Computed values

GGA-PBEsol run on delta′-NbN [P63/mmc], (10-10) surface, 5.1 Å film finished: E_vac − E_F = 3.60 eV; vs measured: NbN (phase not stated): work function 3.92 eV
r2SCAN+rVV10 run on TiPdSi₂ (010) surface [P2₁/m], slab thickness = 7.0 Å finished: E_vac − E_F = 4.62 eV